the aqueous cleavage of the Si-O bond of Si(OH)2(O⁻)-OSiH3 (a cluster model of SiO2 in an alkali) by F⁻, 3 further explicit waters, etchant at 1 mol/L, associative path by r2SCAN-D4/SMD//B3LYP-D4 (remark: this method missed its lab check; continuum solvation is poor at so high a charge) => relative Gibbs energy of the pre-reactive complex (25 °C, separated reactants as zero) 1.2 kJ/mol, first transition-state free energy referenced to the reactants at infinite separation (silicon–fluorine bond formation, 25 °C) 50.2 kJ/mol, free energy of the adduct intermediate relative to the isolated reactants at 25 °C 39.9 kJ/mol, ΔG of TS2 vs. separated reactants (Si–O cleavage, 25 °C) 49.7 kJ/mol, ΔGPC relative to isolated reactants (T = 25 °C) 7.9 kJ/mol
wet chemical oxidation of the Ge-Te bond in GeTe (cluster model GeH₂(OH)-TeGeH₃) by aqueous H₂O₂, explicit solvation by 3 extra waters, 1 molar etchant, oxidation in more than one elementary step by ωB97M-V/C-PCM//B3LYP-D4 (remark: this method missed its lab check) => relative Gibbs energy of the pre-reactive complex (25 °C, separated reactants as zero) 29.2 kJ/mol, Gibbs energy of the first intermediate relative to the separated reactants (with the bond whole after the oxidant has split, 25 °C) -66.0 kJ/mol, Gibbs energy of the second intermediate relative to the separated reactants (with the bond whole after the oxidant has split, 25 °C) -102.3 kJ/mol, TS3 free energy relative to infinitely separated reactants (Te–O bond-forming step with 2 H transfers, T = 25 °C) -83.0 kJ/mol, Gibbs energy of the third intermediate relative to the separated reactants (with the bond whole after the oxidant has split, 25 °C) -109.9 kJ/mol, G_rel of the 4th TS (2 hydrogen transfers, 25 °C, zero at separated reactants) -98.1 kJ/mol
acidic Si–C hydrolysis (cluster: Si(CH₃)₃-CH₃, model for: low-k SiCOH, etchant: aq. H₃O⁺), microsolvated by 3 additional H2O, c(etchant) = 1 mol/L, dissociative path by r2SCAN-D4/SMD//B3LYP-D4 (remark: this method missed its lab check; probably too high, as the hydronium must stay beside the bond) => relative Gibbs energy of the pre-reactive complex (25 °C, separated reactants as zero) 31.5 kJ/mol, Gibbs energy of the first transition state relative to the separated reactants (Si-C breaks and H transfer, 25 °C) 144.3 kJ/mol, free energy of the bond-cleaved intermediate (no replacement group bound) with respect to the isolated reactants at 25 °C 128.1 kJ/mol, ΔG‡ of TS2 (Si–O bond making with H transfer, 25 °C) measured from the separated reactants 136.3 kJ/mol, ΔGPC relative to isolated reactants (T = 25 °C) -61.4 kJ/mol
Ge–Ge bond oxidation in GeH₂(GeH₃)-GeH₃ (a germanium cluster model) by H₂O₂ in aqueous solution, concerted oxidation with 3 additional explicit waters, etchant concentration 1 mol L⁻¹ by PBE0-D3(BJ)/SMD//B3LYP-D4 (remark: this method missed its lab check) => relative Gibbs energy of the pre-reactive complex (25 °C, separated reactants as zero) 27.0 kJ/mol, Gibbs energy of the transition state relative to the separated reactants (2 Ge-O bonds form, Ge-Ge breaks, O-O breaks and 4 H transfers, 25 °C) 151.7 kJ/mol, ΔGPC relative to isolated reactants (T = 25 °C) -311.2 kJ/mol
aqueous cleavage of the In-O bond of In(OH)2(H2O)-OIn(OH)2(H2O) (a cluster model of In2O3) by oxalic acid, 3 additional explicit waters, etchant concentration 1 mol/L, via initial coordination of the entering group to the metal by LC-ωPBE-D3(BJ)/SMD//B3LYP-D4 (remark: this method missed its lab check; includes the metal's uptake of water; the metal may hold too few waters; forms with a further bridge, which can be much lower, were left out) => relative Gibbs energy of the pre-reactive complex (25 °C, separated reactants as zero) -76.0 kJ/mol, first transition-state free energy referenced to the reactants at infinite separation (indium–oxygen bond formation, 25 °C) -41.0 kJ/mol, G(first intermediate) − G(separated reactants) at 25 °C (intermediate with the bond intact and a new non-water group on the metal) -108.8 kJ/mol, Gibbs free energy change ΔG on going from the separated reactants to the second TS (In–O bond formation) at 25 °C -85.0 kJ/mol, Gibbs free energy of the second intermediate (bond intact, new non-water ligand on the metal) relative to the separated reactants at 25 °C -139.4 kJ/mol, ΔGPC relative to isolated reactants (T = 25 °C) -94.5 kJ/mol
the aqueous cleavage of the W-O bond of WO2(OH)-OWO2OH (a cluster model of WO3) by Cl⁻, 3 further explicit waters, etchant at 1 mol/L, a path on which the metal first binds the new group by PBE0-D3(BJ)/SMD//B3LYP-D4 (remark: this method missed its lab check; includes the metal's uptake of water; the metal may hold too few waters; forms with a further bridge, which can be much lower, were left out) => relative Gibbs energy of the pre-reactive complex (25 °C, separated reactants as zero) -34.1 kJ/mol, first transition-state free energy referenced to the reactants at infinite separation (tungsten–chlorine bond formation, 25 °C) -11.3 kJ/mol, G(first intermediate) − G(separated reactants) at 25 °C (intermediate with the bond intact and a new non-water group on the metal) -34.8 kJ/mol, TS2 free energy referenced to the free reactants (H-transfer step, T = 25 °C) -3.8 kJ/mol, Gibbs free energy of the second intermediate (bond intact, new non-water ligand on the metal) relative to the separated reactants at 25 °C -2.3 kJ/mol, G_rel of the 3rd TS (W-O bond-breaking step, T = 25 °C, zero at isolated reactants) 4.4 kJ/mol
water attack on cluster-modeled SnO₂ (Sn(OH)₃-OSn(OH)₃) with Sn-O bond rupture in aqueous solution, +3 explicit H2O, pure H2O, hydrolysis by LC-ωPBE-D3(BJ)/SMD//B3LYP-D4 (remark: this method missed its lab check; includes the metal's uptake of water; the metal may hold too few waters; forms with a further bridge, which can be much lower, were left out) => relative Gibbs energy of the pre-reactive complex (25 °C, separated reactants as zero) -73.9 kJ/mol, G(TS) − ΣG(isolated reactants) for Sn–O bond cleavage at 25 °C -29.1 kJ/mol, ΔGPC relative to isolated reactants (T = 25 °C) -34.8 kJ/mol
aqueous cleavage of the Ge-Si bond of GeH-Si at a corner of a ten-atom cage cut from silicon and capped with H, as on a (111) face, with Si elsewhere (a cluster model of SiGe) by water, 3 additional explicit water molecules, pure water, direct pathway without an adduct by PBE0-D3(BJ)/SMD//B3LYP-D4 (remark: this method missed its lab check) => relative Gibbs energy of the pre-reactive complex (25 °C, separated reactants as zero) 18.7 kJ/mol, Gibbs free energy of the first transition state (Ge-O bond formation and Ge-Si bond cleavage) relative to the separated reactants at 25 °C 190.4 kJ/mol, intermediate free energy referenced to the free reactants (bond broken, entering group bonded to the centre, 25 °C) 175.2 kJ/mol, ΔGPC relative to isolated reactants (T = 25 °C) 62.9 kJ/mol
the aqueous cleavage of the Si-O bond of Si(CH3)2-O in the ring Si(CH3)2O(SiH2O)2 (a cluster model of a low-k organosilicate) by HF, 3 further explicit waters, etchant at 1 mol/L, associative path by PBE0-D3(BJ)/SMD//B3LYP-D4 (remark: this method missed its lab check) => relative Gibbs energy of the pre-reactive complex (25 °C, separated reactants as zero) 29.7 kJ/mol, free energy of the adduct intermediate relative to the isolated reactants at 25 °C 92.1 kJ/mol, ΔGPC relative to isolated reactants (T = 25 °C) 5.3 kJ/mol
bond-breaking attack by aqueous HF, with HCl present, on the Si–O bond of the low-k SiOCH model cluster Si(OSiH₃)₂(CH₃)–OSiH₃, 3 additional explicit water molecules, 1 M preassociated etchant, associative pathway by ωB97M-V/SMD//B3LYP-D4 (remark: this method missed its lab check) => relative Gibbs energy of the pre-reactive complex (25 °C, separated reactants as zero) 30.5 kJ/mol, Gibbs free energy of the first transition state (Si-F bond formation and 3 H transfers) relative to the separated reactants at 25 °C 75.4 kJ/mol, Gibbs free energy at 25 °C of adduct intermediate Int1 referenced to the infinitely separated reactants 53.0 kJ/mol, ΔG of the second intermediate vs. separated reactants (adduct, 25 °C) 53.9 kJ/mol, ΔGPC relative to isolated reactants (T = 25 °C) 17.4 kJ/mol
OH⁻-mediated Si–N bond breaking in the Si(OH)₃-NHSi(OH)₃ cluster model of silicon nitride in water, extra explicit waters: 3, etchant: 1 M, mechanism: associative by PBE0-D3(BJ)/SMD//B3LYP-D4 (remark: this method missed its lab check) => relative Gibbs energy of the pre-reactive complex (25 °C, separated reactants as zero) -19.5 kJ/mol, activation free energy ΔG‡ from the isolated reactants to TS1 at 25 °C (H transfer with formation of the Si-O bond) 32.1 kJ/mol, Gibbs free energy at 25 °C of adduct intermediate Int1 referenced to the infinitely separated reactants 6.6 kJ/mol, TS2 free energy referenced to the free reactants (H-transfer step, T = 25 °C) 28.3 kJ/mol, ΔG of the second intermediate vs. separated reactants (adduct, 25 °C) -10.4 kJ/mol, G_rel of the 3rd TS (Si-N bond-breaking step, T = 25 °C, zero at isolated reactants) -8.1 kJ/mol
the aqueous cleavage of the Si-Ge bond of SiH2(GeH3)-GeH3 (a cluster model of SiGe) by H2F3⁻, 3 further explicit waters, etchant at 1 mol/L, associative path by LC-ωPBE-D3(BJ)/SMD//B3LYP-D4 (remark: this method missed its lab check) => relative Gibbs energy of the pre-reactive complex (25 °C, separated reactants as zero) 29.0 kJ/mol, Gibbs free energy of the first transition state (Si-F bond formation and 2 H transfers) relative to the separated reactants at 25 °C 74.3 kJ/mol, Gibbs free energy at 25 °C of adduct intermediate Int1 referenced to the infinitely separated reactants 68.4 kJ/mol, relative free energy of the bond-cleaved second intermediate bearing a new group on its center (25 °C, sum of isolated reactants set to zero) 105.8 kJ/mol, ΔG‡ of TS3 (step with 4 H transfers) with respect to the separated reactants at 25 °C 105.8 kJ/mol, ΔGPC relative to isolated reactants (T = 25 °C) -33.5 kJ/mol